r²SCAN shifted to the HSE06 gap gives Ca10O26P6 [P-3] a long-wavelength index of refraction of 1.66, a clamped-ion dielectric permittivity ε(∞) of 2.75, a RI at 589 nm of 1.67, an optical anisotropy Δn in the long-wavelength limit of 0.015, a Δn at 589 nm of 0.015 and an Abbe value of 75.
r2SCAN predicts that KPrP4O12 [C2/c] has a me* of 0.54 mₑ.
r2SCAN gives PtCu3Zn6 [P21/m] a volume per atom of 13.2 A^3/atom.
r2SCAN predicts that Cu3Ni2Y [P6/mmm] has a calculated bandgap energy of 0.00 eV.
r²SCAN+rVV10 shifted to the HSE06 gap predicts that YCeK2Te4 [P2/m] has a long-wavelength index of refraction of 2.34, a clamped-ion dielectric permittivity ε(∞) of 5.50, a RI at 589 nm of 2.53, an optical anisotropy Δn in the long-wavelength limit of 0.142, a Δn at 589 nm of 0.212 and a threshold energy for direct absorption of 1 per micrometer of 3.08 eV.
r2SCAN gives Mo4V2Ge3C3 [C2/c] a density of states at the Fermi energy of 0.54 per eV per atom.
r2SCAN predicts that YAgS2 [Pnma] has a volume per atom of 22.8 A^3/atom.
r2SCAN gives Al3ZnSr3Ge2 [P-62m] a ⟨V_Bader⟩(Sr) of 18.9 Å³, a ⟨V_Bader⟩(Zn) of 24.6 Å³, a ⟨V_Bader⟩(Al) of 21.6 Å³ and a ⟨V_Bader⟩(Ge) of 33.5 Å³.
r2SCAN predicts that Zr6Ba2O13 [C2/m] has a stiffness coefficient c46 of 6.6 GPa.
r²SCAN+U gives Cr2YSr3O8 [P1] a stiffness coefficient c24 of 3.5 GPa, a stiffness coefficient c25 of 0.5 GPa, a stiffness coefficient c26 of -3.3 GPa, a stiffness coefficient c34 of 0.0 GPa, a stiffness coefficient c35 of -0.1 GPa and a stiffness coefficient c36 of -5.3 GPa.
r2SCAN predicts that La2RhCuAu [P21/m] has a worst-axis resistivity scaling figure of merit ρ0 × λ of 22.4 ×10⁻¹⁶ Ω m².
r²SCAN+U predicts that Li2MnVP4O14 [P1] has a volume magnetization μ0M of 0.27 T.